DFT results

Within optB88-vdW//rev-vdW-DF2, I2 on Si-terminated hexagonal MoSi2(10-11) (remark: the same calculation in rev-vdW-DF2 missed its lab check on binding energies; some starts fell apart, so it may be short-lived) is found to have a ΔG of adsorption at 200 °C and a pressure of 10 Pa, harmonic adsorbate model of 0.17 eV, a ΔG of adsorption at 300 °C and a pressure of 10 Pa, harmonic adsorbate model of 0.40 eV and a ΔG of adsorption at 400 °C and a pressure of 10 Pa, harmonic adsorbate model of 0.63 eV.
cyclopentadiene on the Mo(110) surface was studied in RPBE//rev-vdW-DF2 (remark: the same calculation in rev-vdW-DF2 missed its lab check on binding energies), where its ΔG of adsorption at 200 °C and a pressure of 10 Pa, harmonic adsorbate model equals 0.19 eV, its ΔG of adsorption at 300 °C and a pressure of 10 Pa, harmonic adsorbate model equals 0.48 eV and its ΔG of adsorption at 400 °C and a pressure of 10 Pa, harmonic adsorbate model equals 0.75 eV.